Computed values

Calculations on the (100) surface of CuInF4 (space group C2/m) (13.7 Å film) with PBE+D4 (remark: doubtful: it includes the strain energy of another functional's geometry) yield a surface energy γ of 0.77 J/m2.